Calculated properties

DFT-HSE06 gives AlGa5Si6P6 (Cm) a mixing energy relative to AlSiP and GaSiP in the R3m structure of -2.510 meV atom⁻¹.